Relaxed structures from a DFT study of interstitial H near the interface of SiO2 on Si(001) (model 2)

They can include metastable forms and reference structures, such as a clean host or a free molecule. Learned potentials proposed many of the starting structures, and made any amorphous part.

A periodic cell (H7O84Si167, net moment 1 μB), relaxed in r2SCAN:
258
Lattice="12.1738 0 0 0 12.1738 0 0.0833 -0.0539 29.9199" pbc="T T T"
H 12.125 8.188 0.055
Si 9.067 6.96 0.2
Si 7.025 10.758 0.536
Si 4.109 5.258 0.665
O 7.851 7.944 0.655
Si 0.934 0.417 0.813
O 8.604 5.586 0.921
H 3.532 1.239 1.109
Si 10.062 3.017 1.084
O 3.863 6.809 1.053
Si 11.163 7.763 1.087
O 2.043 11.43 1.139
Si 4.916 1.771 1.214
Si 0.025 4.106 1.217
Si 10.908 11.652 1.251
Si 7.315 8.85 1.934
O 2.985 9.108 1.882
Si 6.148 0.062 2.209
Si 8.734 4.598 2.224
Si 1.133 2.342 2.295
Si 4.736 3.767 2.367
Si 3.539 7.658 2.411
Si 9.922 1.158 2.477
Si 12.053 6.076 2.461
Si 10.992 9.664 2.46
Si 2.512 10.572 2.451
Si 6.739 4.277 3.529
Si 5.588 8.006 3.501
Si 7.931 0.666 3.632
Si 9.031 9.193 3.616
Si 4.353 11.503 3.609
Si 2.957 3.011 3.676
Si 1.795 6.683 3.7
Si 10.272 5.462 3.818
Si 0.635 10.229 3.824
Si 11.647 1.818 3.873
Si 6.13 6.13 4.891
Si 3.678 1.169 4.971
Si 7.309 2.481 4.986
Si 2.391 4.845 5.046
Si 9.638 7.354 5.042
Si 4.939 9.72 5.01
Si 8.492 10.997 5.016
Si 0.049 12.112 5.128
Si 10.97 3.659 5.157
Si 1.222 8.437 5.165
Si 5.488 1.83 6.347
Si 4.292 5.481 6.303
Si 1.898 0.566 6.415
Si 9.109 3.033 6.426
Si 7.855 6.705 6.401
Si 11.502 7.891 6.431
Si 3.106 9.098 6.4
Si 6.702 10.363 6.401
Si 10.336 11.541 6.404
Si 0.618 4.276 6.482
Si 6.092 0.012 7.74
Si 4.886 3.661 7.711
Si 3.681 7.273 7.74
Si 9.735 1.192 7.765
Si 1.256 2.405 7.764
Si 8.499 4.874 7.763
Si 12.143 6.093 7.818
Si 7.274 8.531 7.763
Si 10.941 9.729 7.783
Si 2.489 10.923 7.773
Si 7.913 0.58 9.117
Si 11.59 1.783 9.106
Si 3.076 3.037 9.112
Si 6.687 4.25 9.125
Si 1.839 6.714 9.119
Si 5.463 7.914 9.132
Si 9.102 9.12 9.117
Si 0.631 10.331 9.114
Si 4.293 11.57 9.131
Si 10.317 5.462 9.152
Si 3.672 1.208 10.5
Si 7.288 2.392 10.469
Si 10.954 3.6 10.457
Si 2.457 4.872 10.452
Si 6.097 6.098 10.48
Si 9.712 7.318 10.482
Si 1.236 8.531 10.51
Si 4.865 9.746 10.5
Si 8.512 10.933 10.493
Si 0.029 12.141 10.496
Si 9.127 2.958 11.804
Si 0.62 4.247 11.776
Si 4.278 5.48 11.83
Si 11.535 7.941 11.827
Si 10.363 11.512 11.836
Si 1.859 0.567 11.877
Si 5.488 1.798 11.881
Si 7.905 6.726 11.859
Si 3.052 9.167 11.893
Si 6.686 10.341 11.862
Si 1.256 2.445 13.146
Si 8.521 4.822 13.085
Si 12.138 6.078 13.091
Si 9.717 1.129 13.192
Si 4.919 3.669 13.2
Si 3.702 7.313 13.187
Si 7.33 8.567 13.26
Si 10.979 9.739 13.275
Si 6.033 12.118 13.26
Si 2.427 10.941 13.351
Si 11.591 1.793 14.443
Si 10.317 5.412 14.431
Si 1.774 6.758 14.382
Si 3.091 3.037 14.517
Si 6.778 4.252 14.538
Si 7.881 0.494 14.58
Si 5.513 7.904 14.608
Si 9.159 9.188 14.668
Si 0.572 10.35 14.742
Si 4.265 11.504 14.747
Si 2.342 4.929 15.667
Si 7.378 2.397 15.836
Si 10.891 3.56 15.779
Si 9.55 7.158 15.796
Si 6.55 6.186 15.869
Si 12.127 0.133 15.999
Si 3.645 1.269 15.976
Si 1.149 8.387 15.976
Si 4.877 9.594 16.129
Si 8.498 10.976 16.151
O 8.054 6.683 16.395
Si 0.5 4.409 16.97
Si 11.518 7.285 17.135
Si 10.092 0.269 17.247
Si 5.543 1.996 17.187
Si 9.294 2.571 17.189
Si 1.764 0.862 17.336
Si 3.168 8.394 17.313
Si 3.387 6.045 17.418
Si 6.753 9.991 17.549
O 12.008 5.793 17.587
O 5.333 3.427 17.946
H 2.144 11.895 18.21
O 5.974 0.917 18.322
H 2.166 6.117 18.319
Si 1.459 2.937 18.516
O 11.338 8.058 18.547
O 9.095 3.345 18.649
Si 4.24 4.345 18.706
O 2.982 8.767 18.911
O 2.949 3.398 19.035
Si 6.016 11.641 19.03
O 9.917 10.16 19.166
Si 7.267 8.389 19.342
O 6.261 7.098 19.447
O 8.823 7.857 19.425
Si 10.493 11.654 19.403
Si 10.24 8.639 19.555
O 4.536 11.361 19.64
O 0.488 2.908 19.815
O 12.064 11.685 19.855
O 4.898 4.89 20.081
Si 8.891 3.206 20.255
O 7.073 11.699 20.262
Si 2.942 8.393 20.493
O 7.888 1.978 20.552
Si 5.372 6.349 20.598
H 7.014 9.181 20.569
O 9.653 0.068 20.662
O 2.329 0.016 20.81
O 4.05 7.259 20.88
O 1.442 7.971 20.927
Si 8.125 0.459 21.047
O 10.312 2.892 20.954
O 8.234 4.506 20.972
O 10.957 8.658 20.994
Si 3.67 11.282 20.998
Si 11.892 2.738 21.215
Si 0.752 12.093 21.18
O 3.296 9.742 21.302
Si 12.202 7.915 21.716
O 0.156 1.292 21.79
O 11.758 6.364 21.772
O 6.291 6.016 21.903
O 4.574 11.787 22.23
O 0.122 3.838 22.31
Si 7.321 4.81 22.293
O 0.65 10.95 22.29
H 7.944 0.314 22.493
O 6.562 3.442 22.749
Si 12.016 5.289 22.938
O 0.112 8.612 23.189
O 8.23 5.248 23.569
Si 12.218 10.191 23.564
O 1.154 5.788 23.717
Si 4.595 0.044 23.781
O 4.948 1.612 23.793
O 10.708 10.742 23.784
O 10.802 5.331 23.987
Si 6.112 2.67 24.103
O 3.133 11.923 24.413
Si 9.417 4.813 24.591
O 5.706 11.427 24.634
O 9.55 3.198 24.706
O 7.338 1.87 24.817
O 8.203 10.663 24.77
O 0.96 10.489 24.873
O 3.237 5.215 25.017
O 5.596 6.381 24.956
O 6.316 8.904 24.95
Si 9.727 11.111 25.018
O 5.515 3.774 25.109
O 9.675 0.556 25.209
Si 1.653 5.408 25.189
Si 6.724 10.415 25.349
Si 8.844 1.934 25.423
Si 4.745 5.12 25.508
Si 2.382 10.983 25.485
O 0.969 3.985 25.609
Si 6.045 7.626 25.883
O 3.314 9.718 25.876
O 9.198 5.476 26.056
O 1.285 6.629 26.194
O 10.305 10.199 26.221
O 2.912 2.462 26.551
O 7.381 7.266 26.718
O 0.449 1.563 26.816
Si 1.377 2.917 26.765
O 4.861 7.931 26.94
O 2.146 11.761 26.88
O 8.787 2.246 27.007
O 6.671 10.554 26.982
O 4.727 5.189 27.125
H 3.624 2.658 27.171
Si 8.278 6.04 27.263
Si 3.728 9.016 27.285
O 12.015 8.511 27.488
Si 1.092 7.442 27.584
Si 11.125 9.884 27.566
Si 0.901 0.238 27.669
O 7.305 4.829 27.752
O 2.422 8.313 27.927
O 12.004 11.217 27.854
O 5.428 2.936 28.075
O 1.145 3.699 28.145
Si 5.771 4.527 28.151
O 5.504 0.313 28.26
O 4.409 10.079 28.316
Si 5.828 10.885 28.355
O 9.279 0.161 28.485
Si 8.882 1.733 28.521
O 9.155 6.601 28.512
O 0.922 6.288 28.729
O 9.999 9.794 28.755
Si 5.866 1.693 29.035
O 1.275 0.752 29.163
O 7.461 1.842 29.279
Si 1.314 4.797 29.296
O 9.886 2.653 29.392
O 5.499 5.136 29.615
Si 9.389 11.104 29.575
O 2.886 4.729 29.747

A periodic cell (H7O84Si167, charge -1), relaxed in r2SCAN:
258
Lattice="12.1738 0 0 0 12.1738 0 0.0833 -0.0539 29.9199" pbc="T T T"
H 12.106 8.19 0.051
Si 9.056 6.968 0.211
Si 7.015 10.757 0.547
Si 4.083 5.257 0.658
O 7.836 7.947 0.667
Si 0.924 0.419 0.805
O 8.592 5.588 0.918
H 3.517 1.245 1.101
Si 10.039 3.02 1.081
O 3.831 6.807 1.051
Si 11.15 7.772 1.092
O 2.031 11.434 1.14
Si 4.902 1.772 1.213
Si 12.173 4.114 1.225
Si 10.896 11.657 1.252
Si 7.299 8.856 1.946
O 2.967 9.115 1.88
Si 6.131 0.068 2.214
Si 8.715 4.606 2.227
Si 1.115 2.349 2.289
Si 4.719 3.772 2.361
Si 3.518 7.663 2.409
Si 9.902 1.164 2.473
Si 12.035 6.086 2.466
Si 10.978 9.673 2.465
Si 2.497 10.579 2.455
Si 6.718 4.295 3.528
Si 5.565 8.017 3.502
Si 7.912 0.683 3.634
Si 9.014 9.21 3.622
Si 4.333 11.516 3.614
Si 2.937 3.025 3.672
Si 1.776 6.697 3.705
Si 10.25 5.48 3.818
Si 0.617 10.245 3.828
Si 11.626 1.832 3.868
Si 6.108 6.147 4.895
Si 3.657 1.187 4.972
Si 7.289 2.503 4.986
Si 2.372 4.859 5.048
Si 9.616 7.371 5.045
Si 4.917 9.734 5.013
Si 8.471 11.017 5.018
Si 0.026 12.131 5.128
Si 10.951 3.678 5.154
Si 1.199 8.454 5.168
Si 5.465 1.858 6.346
Si 4.268 5.505 6.307
Si 1.871 0.594 6.415
Si 9.089 3.064 6.425
Si 7.832 6.73 6.405
Si 11.477 7.915 6.434
Si 3.079 9.123 6.4
Si 6.68 10.385 6.403
Si 10.312 11.571 6.405
Si 0.595 4.298 6.483
Si 6.072 0.041 7.735
Si 4.86 3.687 7.717
Si 3.653 7.301 7.741
Si 9.715 1.228 7.764
Si 1.229 2.43 7.771
Si 8.477 4.903 7.768
Si 12.12 6.118 7.818
Si 7.254 8.559 7.769
Si 10.913 9.759 7.781
Si 2.46 10.952 7.77
Si 7.893 0.619 9.11
Si 11.562 1.817 9.12
Si 3.044 3.075 9.118
Si 6.662 4.282 9.129
Si 1.809 6.75 9.123
Si 5.433 7.951 9.127
Si 9.082 9.156 9.126
Si 0.597 10.369 9.111
Si 4.265 11.613 9.118
Si 10.296 5.496 9.157
Si 12.175 -0.003 10.508
Si 3.64 1.243 10.498
Si 7.261 2.422 10.471
Si 10.925 3.64 10.47
Si 2.417 4.912 10.461
Si 6.062 6.137 10.474
Si 9.701 7.355 10.492
Si 1.199 8.576 10.505
Si 4.841 9.797 10.482
Si 8.507 10.987 10.492
Si 9.095 2.99 11.81
Si 0.581 4.299 11.8
Si 4.242 5.526 11.829
Si 7.874 6.77 11.84
Si 6.664 10.416 11.829
Si 1.829 0.613 11.882
Si 5.451 1.841 11.879
Si 11.52 7.981 11.857
Si 3.017 9.235 11.862
Si 10.348 11.549 11.872
Si 8.459 4.858 13.065
Si 12.091 6.119 13.141
Si 3.647 7.388 13.144
Si 9.727 1.186 13.22
Si 1.214 2.487 13.153
Si 4.859 3.703 13.202
Si 7.321 8.651 13.199
Si 6.009 -0.004 13.263
Si 10.965 9.77 13.328
Si 2.402 10.989 13.351
Si 10.222 5.438 14.431
Si 1.764 6.802 14.402
Si 11.571 1.914 14.501
Si 3.025 3.104 14.531
Si 6.721 4.297 14.527
Si 5.491 8.012 14.495
Si 7.868 0.552 14.568
Si 9.103 9.209 14.683
Si 0.584 10.394 14.787
Si 4.236 11.56 14.753
Si 2.47 5.043 15.726
Si 7.418 2.46 15.831
Si 11.043 3.753 15.844
Si 6.334 6.251 15.791
Si 9.371 7.15 15.809
Si 12.147 0.21 16.006
Si 3.638 1.342 15.98
Si 1.104 8.392 16.027
Si 4.823 9.62 16.108
Si 8.478 11.029 16.137
O 7.845 6.708 16.413
Si 4.213 6.103 16.97
Si 11.466 7.079 17.021
Si 9.387 2.655 17.131
Si 10.097 0.312 17.218
Si 5.578 2.033 17.168
Si 0.586 5.079 17.168
Si 3.188 8.26 17.299
Si 1.79 0.912 17.389
Si 6.71 10.044 17.52
O 5.416 3.452 17.951
H 1.372 5.981 18.173
H 2.188 11.892 18.18
O 5.943 0.948 18.325
O 0.409 3.836 18.279
O 9.093 3.347 18.622
Si 4.32 4.457 18.595
O 11.252 7.414 18.625
Si 1.554 2.836 18.807
O 10.612 9.956 18.768
O 2.995 3.572 18.867
O 3.04 8.536 18.924
Si 5.963 11.671 19.021
Si 7.257 8.495 19.332
Si 10.656 11.509 19.251
O 6.358 7.121 19.436
Si 10.415 8.505 19.445
O 8.843 8.124 19.452
O 4.483 11.388 19.64
O 12.145 11.847 19.841
O 4.92 4.945 20.021
Si 9.123 3.086 20.214
O 1.131 2.575 20.349
O 6.984 11.721 20.282
Si 3.018 8.289 20.525
O 9.621 11.69 20.499
O 8.244 1.788 20.577
Si 5.487 6.344 20.582
H 6.894 9.243 20.559
O 10.647 2.775 20.655
O 11.084 8.582 20.912
O 2.345 0 20.973
Si 8.252 0.231 20.992
O 4.205 7.266 20.988
O 1.546 7.814 21.011
Si 3.674 11.242 21.027
O 8.486 4.325 21.062
O 3.289 9.698 21.26
Si 0.751 12.047 21.254
Si 12.07 2.581 21.38
Si 0.084 7.802 21.708
O 6.467 5.913 21.816
O 11.772 6.257 21.777
O 0.064 1.112 22.058
O 0.602 10.756 22.19
Si 7.449 4.695 22.264
O 4.627 11.671 22.259
H 8.142 0.078 22.445
O 12.193 3.719 22.504
O 6.623 3.352 22.686
Si 12.005 5.234 22.993
O 0.087 8.491 23.196
Si 12.206 10.081 23.524
O 8.252 5.155 23.606
O 1.171 5.738 23.724
Si 4.619 -0.006 23.786
O 4.985 1.562 23.767
O 10.71 10.662 23.778
Si 6.157 2.62 24.054
O 10.813 5.369 24.065
O 3.146 11.898 24.406
Si 9.446 4.775 24.636
O 9.624 3.162 24.738
O 5.711 11.409 24.692
O 7.388 1.84 24.782
O 0.975 10.432 24.807
O 8.211 10.639 24.784
O 5.599 6.367 24.922
O 5.556 3.748 25.039
O 3.26 5.16 25.007
O 6.329 8.882 24.968
Si 9.745 11.067 25.009
O 9.713 0.514 25.201
Si 1.68 5.374 25.194
Si 8.884 1.894 25.415
Si 6.739 10.389 25.376
Si 4.779 5.081 25.465
Si 2.375 10.943 25.452
O 0.99 3.962 25.632
Si 6.041 7.593 25.877
O 3.311 9.685 25.862
O 9.197 5.427 26.1
O 1.323 6.605 26.194
O 10.31 10.163 26.223
O 2.902 2.41 26.628
O 7.363 7.214 26.723
O 0.44 1.538 26.814
Si 1.368 2.89 26.793
O 2.115 11.715 26.846
O 4.85 7.895 26.929
O 8.784 2.203 26.998
O 6.698 10.521 27.009
O 4.77 5.151 27.082
H 3.623 2.687 27.203
Si 8.276 6.01 27.291
Si 3.727 8.992 27.274
O 12.017 8.487 27.483
Si 1.097 7.422 27.579
Si 11.122 9.857 27.573
Si 0.895 0.209 27.659
O 7.322 4.795 27.803
O 2.422 8.298 27.93
O 11.995 11.193 27.862
O 5.421 2.917 28.079
O 1.101 3.675 28.166
Si 5.775 4.506 28.154
O 5.496 0.29 28.259
O 4.413 10.054 28.301
Si 5.83 10.863 28.365
O 9.28 0.143 28.487
Si 8.876 1.712 28.519
O 9.148 6.61 28.522
O 0.906 6.275 28.723
O 9.995 9.774 28.761
Si 5.856 1.67 29.036
O 1.279 0.727 29.149
O 7.452 1.816 29.273
Si 1.287 4.786 29.303
O 9.867 2.649 29.387
O 5.465 5.143 29.597
Si 9.384 11.088 29.58
O 2.865 4.721 29.735

A periodic cell (H7O84Si167, charge -1), relaxed in r2SCAN:
258
Lattice="12.1738 0 0 0 12.1738 0 0.0833 -0.0539 29.9199" pbc="T T T"
H 12.1 8.189 0.053
Si 9.052 6.968 0.211
Si 7.014 10.761 0.547
Si 4.083 5.255 0.66
O 7.831 7.948 0.665
Si 0.921 0.421 0.81
O 8.584 5.588 0.916
O 3.821 6.804 1.05
H 3.515 1.247 1.093
Si 10.036 3.021 1.08
Si 11.144 7.772 1.095
O 2.026 11.434 1.141
Si 4.9 1.774 1.212
Si 12.171 4.114 1.227
Si 10.892 11.659 1.253
Si 7.293 8.856 1.944
O 2.958 9.113 1.88
Si 6.125 0.068 2.215
Si 8.709 4.606 2.225
Si 1.11 2.348 2.293
Si 4.714 3.771 2.365
Si 3.51 7.661 2.409
Si 9.893 1.165 2.472
Si 12.028 6.085 2.468
Si 10.969 9.674 2.465
Si 2.489 10.577 2.456
Si 6.713 4.293 3.531
Si 5.557 8.015 3.502
Si 7.904 0.684 3.636
Si 9.005 9.211 3.622
Si 4.326 11.514 3.615
Si 2.931 3.023 3.675
Si 1.768 6.695 3.706
Si 10.241 5.479 3.819
Si 0.609 10.244 3.828
Si 11.616 1.832 3.868
Si 6.098 6.145 4.897
Si 3.647 1.183 4.975
Si 7.279 2.501 4.991
Si 2.361 4.856 5.049
Si 9.606 7.371 5.044
Si 4.908 9.731 5.013
Si 8.461 11.018 5.019
Si 0.015 12.13 5.126
Si 10.94 3.676 5.154
Si 1.188 8.451 5.166
Si 4.256 5.5 6.309
Si 1.857 0.592 6.415
Si 5.454 1.854 6.351
Si 9.081 3.062 6.428
Si 7.822 6.73 6.406
Si 11.466 7.914 6.433
Si 3.067 9.118 6.398
Si 6.67 10.384 6.404
Si 10.302 11.571 6.406
Si 0.584 4.295 6.484
Si 6.06 0.036 7.74
Si 4.843 3.681 7.722
Si 3.637 7.297 7.74
Si 9.707 1.226 7.769
Si 1.213 2.427 7.774
Si 8.467 4.902 7.768
Si 12.106 6.116 7.816
Si 7.243 8.558 7.77
Si 10.899 9.757 7.779
Si 2.442 10.947 7.765
Si 7.886 0.614 9.113
Si 11.551 1.817 9.131
Si 3.023 3.069 9.126
Si 6.649 4.28 9.125
Si 1.792 6.747 9.122
Si 5.417 7.948 9.123
Si 9.072 9.152 9.128
Si 0.582 10.365 9.11
Si 4.245 11.603 9.113
Si 10.284 5.496 9.159
Si 12.159 -0.011 10.514
Si 3.621 1.227 10.496
Si 7.256 2.422 10.466
Si 10.913 3.643 10.48
Si 2.391 4.911 10.467
Si 6.049 6.134 10.466
Si 9.688 7.352 10.495
Si 1.173 8.57 10.505
Si 4.819 9.79 10.48
Si 8.492 10.98 10.496
Si 9.08 3.007 11.819
Si 0.555 4.318 11.824
Si 4.226 5.522 11.816
Si 7.853 6.771 11.833
Si 6.644 10.4 11.823
Si 1.814 0.598 11.893
Si 5.442 1.824 11.857
Si 11.502 7.978 11.868
Si 2.99 9.224 11.859
Si 10.338 11.526 11.882
Si 1.21 2.49 13.146
Si 8.455 4.884 13.079
Si 3.617 7.376 13.135
Si 5.999 -0.014 13.245
Si 9.701 1.175 13.197
Si 4.852 3.685 13.166
Si 12.037 6.128 13.186
Si 7.319 8.645 13.197
Si 10.916 9.741 13.354
Si 2.388 10.967 13.37
Si 1.746 6.797 14.415
Si 11.56 1.882 14.467
Si 3.039 3.087 14.512
Si 6.693 4.288 14.498
Si 10.126 5.606 14.502
Si 5.467 8.007 14.461
Si 7.86 0.527 14.554
Si 9.089 9.104 14.718
Si 0.549 10.376 14.801
Si 4.242 11.55 14.75
Si 10.831 3.724 15.714
Si 2.452 5.01 15.721
Si 7.394 2.442 15.792
Si 6.224 6.222 15.755
Si 12.142 0.213 16.012
Si 3.648 1.335 15.974
Si 9.281 7.161 16.128
Si 1.234 8.427 16.061
Si 4.903 9.633 16.097
Si 8.499 10.999 16.096
O 7.655 6.69 16.45
Si 0.387 4.741 16.86
Si 4.155 6.103 16.981
Si 10.092 0.272 17.21
Si 5.584 2.037 17.162
Si 9.322 2.596 17.158
Si 3.294 8.329 17.295
Si 1.802 0.908 17.381
Si 6.763 10.065 17.521
Si 0.149 6.943 17.58
O 5.451 3.473 17.923
H 2.193 11.887 18.174
O 5.963 0.974 18.332
O 0.501 3.868 18.257
H 1.378 6.757 18.438
O 9.025 3.282 18.641
Si 4.36 4.463 18.596
O 11.21 7.277 18.731
O 10.692 9.889 18.721
Si 1.611 2.833 18.806
O 3.053 3.555 18.876
O 3.133 8.617 18.923
Si 5.983 11.688 19.017
Si 10.679 11.441 19.221
Si 7.268 8.515 19.341
O 6.376 7.135 19.431
O 8.848 8.162 19.539
Si 10.43 8.469 19.454
O 4.499 11.417 19.633
O 12.152 11.825 19.826
O 4.958 4.955 20.018
Si 9.131 3.067 20.24
O 1.162 2.623 20.344
O 6.993 11.742 20.284
Si 3.061 8.332 20.519
H 6.853 9.265 20.549
O 9.626 11.594 20.457
O 10.689 2.842 20.603
Si 5.511 6.362 20.579
O 8.339 1.743 20.688
O 2.347 0.015 20.948
O 11.112 8.62 20.92
Si 8.295 0.164 21.009
O 4.222 7.278 20.98
O 1.576 7.866 20.983
Si 3.691 11.276 21.022
O 8.48 4.308 21.07
Si 0.755 12.055 21.236
O 3.333 9.727 21.28
Si 12.09 2.615 21.361
Si 0.119 7.836 21.699
O 6.486 5.931 21.818
O 11.823 6.284 21.768
O 12.233 1.134 22.013
O 0.62 10.788 22.203
Si 7.447 4.698 22.269
O 4.63 11.735 22.252
O 12.205 3.739 22.499
H 8.195 12.117 22.453
O 6.601 3.368 22.687
Si 12.021 5.257 22.987
O 0.131 8.511 23.194
Si 12.223 10.098 23.529
O 8.253 5.146 23.613
O 1.181 5.747 23.736
Si 4.626 0.016 23.792
O 4.982 1.586 23.808
O 10.72 10.663 23.778
O 10.812 5.391 24.041
Si 6.165 2.637 24.067
O 3.156 11.903 24.412
Si 9.459 4.781 24.633
O 9.652 3.169 24.741
O 5.726 11.417 24.677
O 7.411 1.855 24.766
O 0.981 10.451 24.818
O 8.223 10.643 24.794
O 5.586 6.383 24.922
O 3.266 5.139 25.014
O 6.333 8.891 24.967
Si 9.757 11.071 25.011
O 5.588 3.767 25.063
O 9.727 0.519 25.196
Si 1.688 5.369 25.203
Si 8.903 1.902 25.41
Si 6.745 10.398 25.375
Si 4.785 5.09 25.475
Si 2.385 10.953 25.461
O 0.988 3.959 25.634
Si 6.044 7.603 25.877
O 3.316 9.691 25.869
O 9.211 5.43 26.099
O 1.338 6.599 26.208
O 10.326 10.168 26.224
O 2.9 2.415 26.64
O 7.372 7.215 26.711
O 0.439 1.537 26.818
Si 1.364 2.892 26.799
O 4.863 7.909 26.939
O 2.127 11.725 26.856
O 8.791 2.205 26.993
O 6.693 10.532 27.008
O 4.775 5.169 27.091
H 3.62 2.69 27.218
Si 8.283 6.014 27.287
Si 3.733 8.999 27.282
O 12.025 8.486 27.486
Si 1.106 7.422 27.588
Si 11.131 9.857 27.576
Si 0.9 0.211 27.666
O 7.326 4.801 27.802
O 2.43 8.301 27.936
O 12.007 11.19 27.871
O 5.423 2.928 28.081
O 1.088 3.68 28.167
Si 5.78 4.516 28.158
O 5.495 0.299 28.258
O 4.412 10.065 28.308
Si 5.83 10.874 28.366
O 9.28 0.144 28.484
Si 8.878 1.714 28.515
O 9.149 6.615 28.521
O 0.913 6.279 28.735
O 9.998 9.776 28.759
Si 5.858 1.679 29.036
O 1.278 0.735 29.156
O 7.455 1.821 29.268
Si 1.288 4.786 29.308
O 9.87 2.649 29.385
O 5.47 5.146 29.605
Si 9.385 11.089 29.578
O 2.869 4.712 29.733
